Computed values

- Ge(110) surface with H termination, reaction Ga(CH3)3(g) + H* → Ga(CH3)2* + CH4(g) (exchange with a surface group; the two bonds swap partners) at a surface Ge atom, in-plane supercell area 1.36 nm²: ωB97M-V//r2SCAN+rVV10 with a CCSD(T) cluster correction (remark: not checked against measurements) adsorption energy before reaction (negative if bound) -0.46 eV, energy change on going from the separated reactants to the separated products -1.08 eV, reaction energy ΔE, separated reactants → adsorbed products (before desorption) -1.25 eV, desorption energy E_des (gaseous product) 0.18 eV
- hydroxylated α-cristobalite SiO2(101) with 4.9 single silanols per nm², reaction O-Ni(acac)* + HCOOH → O-Ni(O2CH)* + Hacac (co-reactant's ligand exchange; following O-H* + Ni(acac)2 → O-Ni(acac)* + Hacac; the grafted Ni is bonded to one O and one OH of the surface), in-plane supercell area 1.63 nm²: rev-vdW-DF2//r2SCAN+rVV10 (remark: not checked against measurements) adsorption energy before reaction (negative if bound) -1.12 eV, energy change on going from the separated reactants to the separated products 0.70 eV, E(separated products, best site found) − E(separated reactants) 0.46 eV, reaction energy ΔE, separated reactants → adsorbed products (before desorption) -0.16 eV, desorption energy E_des (gaseous product) 0.86 eV
- F-terminated Si0.5Ge0.5(100)-(2×1) with one F per dimer atom, etch step F2(g) → F (on a further Si and a further Ge) + F (on a further Si), with the surface's Si-Ge parted (the first reaction of F2 near the Si-Ge dimer bond of (*GeF)(*Si)2SiF), near the site: one Ge that starts bonded to F at 1.75, Si at 2.40, Si at 2.47 and Ge at 2.44 Å, 1.22 nm² cell: HSE06-D3(BJ)//r2SCAN+rVV10 (remark: not checked against measurements; one random arrangement of the alloy) reactant adsorption energy (negative if bound) 0.02 eV, energy change on forming the product from the separated reactants -5.32 eV
- ScF3(100) at its fivefold site, ligand transfer F* + SiCl(CH3)3 → Cl* + SiF(CH3)3, which hands Cl to a top Sc atom (originally bonded to 5 F), 1.62 nm² cell: ωB97M-V//r2SCAN+rVV10 (remark: not checked against measurements) adsorption energy before reaction (negative if bound) -1.09 eV, energy change of reaction, separated reactants to products after desorption -0.39 eV, reaction energy before product desorption, relative to the separated reactants -1.25 eV, desorption energy of the product molecule 0.85 eV
- pristine (001) facet of monoclinic-phase ZrO2, etch step *ZrBr2 + HBr(g) → *ZrBr2-Br + H (on 1 O), where Br is shared with Zr (HBr splitting its H-Br bond; once the site has reacted with 2 HBr), A_cell = 1.07 nm²: r2SCAN+rVV10 (remark: not checked against measurements; the surface is metastable, as it has a lower form) reactant adsorption energy (negative if bound) -0.49 eV
- unpassivated, adsorbate-free Si(001) surface, 2×1, reaction Si(SiH3)4(g) → Si(SiH3)3* + SiH3* (dissociative adsorption; the two halves go to facing atoms of two dimer rows) at whichever two nearby dimer atoms give the lowest path (bare Si and bare Si), in-plane supercell area 2.36 nm²: RPBE//r2SCAN+rVV10 (remark: not checked against measurements) adsorption energy before reaction (negative if bound) 0.16 eV, reaction energy at the most stable site found, from separated reactants to product -1.52 eV
- clean (10-10)-oriented AlN surface, reaction NH2N(CH3)2(g) → NH2* + N(CH3)2* (dissociative adsorption; NH2 goes to the N atom and N(CH3)2 to the Al atom) at two top atoms that face each other across a trough (bare Al and bare N), A_cell = 1.23 nm²: rev-vdW-DF2//r2SCAN+rVV10 (remark: not checked against measurements) reactant adsorption energy (negative if bound) -2.66 eV, E(product) − E(separated reactants) -1.03 eV
- bare tetragonal SrTiO3(001), SrO-ended, etch step CH2F2(g) → CH2F (on 1 O and 1 Sr) + F (on 2 Sr), with the surface's Ti-O and Sr-O parted (CH2F2 breaking its C-F bond), 1.21 nm² cell: rev-vdW-DF2//r2SCAN+rVV10 (remark: not checked against measurements) adsorption energy before reaction (negative if bound) -0.47 eV, energy of the product relative to the separated reactants -2.27 eV
- GaN(10-10) surface without adsorbates, reaction N2H4(g) → NH2* + NH2* (dissociative adsorption; NH2 goes to the Ga atom and NH2 to the N atom) at two top atoms that face each other across a trough (bare Ga and bare N), in-plane supercell area 1.32 nm²: HSE06-D3(BJ)//r2SCAN+rVV10 (remark: not checked against measurements) adsorption energy before reaction (negative if bound) -2.11 eV, E(product) − E(separated reactants) -1.59 eV
- otherwise clean 2×2-reconstructed InP(111)A, reaction AsH2C(CH3)3(g) + CH3* → AsHC(CH3)3* + CH4(g) (exchange with a surface group; the molecule's H atom bonds to the surface group's C atom, and the rest of the molecule stays on the surface) at a surface In atom, H on an adjacent P, 1.80 nm² surface cell: rev-vdW-DF2//r2SCAN+rVV10 (remark: not checked against measurements) adsorption energy before reaction (negative if bound) -0.70 eV, energy change on going from the separated reactants to the separated products -1.20 eV, reaction energy ΔE, separated reactants → adsorbed products (before desorption) -1.35 eV, desorption energy E_des (gaseous product) 0.15 eV
- H-covered (110) surface of diamond, reaction CH3(g) + H* → CH4(g) (abstraction by a radical) at a surface C atom, in-plane supercell area 1.07 nm²: r2SCAN+rVV10 (remark: not checked against measurements) adsorption energy before reaction (negative if bound) -0.14 eV, energy change on going from the separated reactants to the separated products -0.49 eV, reaction energy ΔE, separated reactants → adsorbed products (before desorption) -0.65 eV, desorption energy E_des (gaseous product) 0.16 eV
- β-Si3N4(10-10) with 4.5 NH2 and 4.5 NH per nm², etch step (*N)2SiF2 + HF(g) → (*N)SiF3 + *NH (HF breaking the Si-N back bond, with a neighbouring group of the surface as the proton's relay; once the site has reacted with 1 HF), 1.32 nm² cell: r2SCAN+rVV10 (remark: not checked against measurements) reactant adsorption energy (negative if bound) -0.93 eV, energy change on forming the product from the separated reactants -1.12 eV
- fluorinated bixbyite In2O3(111), with 3.4 F per nm², ligand transfer F* + SiHCl(CH3)2 → Cl* + SiHF(CH3)2, which hands Cl to a top In atom (originally bonded to 3 O and 3 F), 1.78 nm² cell: RPBE//r2SCAN+rVV10 (remark: not checked against measurements; the reagent may bind far more strongly at the surface's O) adsorption energy before reaction (negative if bound) 0.37 eV
- clean α-Al2O3(0001) surface, etch step Br2(g) → Br (on 1 Al) + Br (on 1 O), with the surface's O-Al formed (Br2 breaking its Br-Br bond), A_cell = 1.37 nm²: RPBE//r2SCAN+rVV10 (remark: not checked against measurements) reactant adsorption energy (negative if bound) -0.28 eV, energy change on forming the product from the separated reactants 0.25 eV
- hexagonal La2O3(0001) hydroxylated to 10.0 OH/nm², reaction O-H* + Si2Cl6 → O-Si(SiCl3)Cl2* + HCl (first ligand exchange; SiCl3 = trichlorosilyl), in-plane supercell area 1.20 nm²: ωB97M-V//r2SCAN+rVV10 (remark: not checked against measurements) adsorption energy before reaction (negative if bound) -2.68 eV, energy change on going from the separated reactants to the separated products -1.56 eV, E(separated products, best site found) − E(separated reactants) -2.24 eV
- clean GaP(001)-2×4 with mixed dimers, reaction Al(CH3)3(g) → Al(CH3)2* + CH3* (dissociative adsorption; Al(CH3)2 goes to the P atom and CH3 to the Ga atom) at the two atoms of one dimer (bare Ga and bare P), 2.36 nm² cell: rev-vdW-DF2//r2SCAN+rVV10 (remark: not checked against measurements) adsorption energy before reaction (negative if bound) -1.10 eV, E(product) − E(separated reactants) -1.19 eV